[hybrid DFT (HSE06)] HfO2 in Pca21, Ti on Hf's site next to Y on Hf's site (remark: the host may rearrange around Ti_Hf–Y_Hf(+1); the host may rearrange around Ti_Hf(+2); the host may rearrange around Y_Hf(+1)): binding energy of the complex (Fermi level at the host's own trapped hole's level, positive means attraction) = 0.11 eV